Computed values

Within r²SCAN+rVV10, RbAuGeS3 [No. 12] is found to have a Rb 4p electron count per atom (filled states) of 6.0, a Rb 4p-band center vs. VBM (occupied states) of -10.57 eV, an Au 5d electron count per atom (filled states) of 9.6, an Au 5d-band center vs. VBM (occupied states) of -2.98 eV, a Ge 4s electron count per atom (filled states) of 1.2 and a Ge 4s-band center vs. VBM (occupied states) of -10.04 eV.
Within r²SCAN+U, ZnFeSiO4 [No. 63] is found to have a Zn 3d electron count per atom (filled states) of 9.9, a Zn 3d-band center vs. VBM (occupied states) of -6.33 eV, a Fe 3d electron count per atom (filled states) of 6.2, a Fe 3d-band center vs. VBM (occupied states) of -3.34 eV, a Si 3p electron count per atom (filled states) of 0.9 and a Si 3p-band center vs. VBM (occupied states) of -6.24 eV.
Within r2SCAN, YSbO4 [No. 88] is found to have an Y 4d electron count per atom (filled states) of 1.1, an Y 4d-band center vs. VBM (occupied states) of -2.54 eV, a Sb 5s electron count per atom (filled states) of 0.7, a Sb 5s-band center vs. VBM (occupied states) of -7.11 eV, a Sb 5p electron count per atom (filled states) of 1.1 and a Sb 5p-band center vs. VBM (occupied states) of -3.90 eV.
SrY5In3 [No. 193] was studied in r2SCAN, where its Y 4d electron count per atom (filled states) equals 2.0, its centre of gravity of the occupied Y 4d states with respect to the Fermi energy equals -1.37 eV, its In 5s electron count per atom (filled states) equals 1.2, its centre of gravity of the occupied In 5s states with respect to the Fermi energy equals -5.60 eV, its In 5p electron count per atom (filled states) equals 2.8 and its centre of gravity of the occupied In 5p states with respect to the Fermi energy equals -1.55 eV.